Computed values

At the DFT (PBEsol) level, LiGaCl3Br [P1] shows an elastic Debye temperature of 113.3 K. At the r2SCAN meta-GGA level, triclinic Rb$_2$BaZn$_2$S$_4$ [P$\bar{1}$, no. 2] (P$\bar{1}$ site ordering, fraction of unlike pairs = 25%) shows a volume of 29 Å³/atom.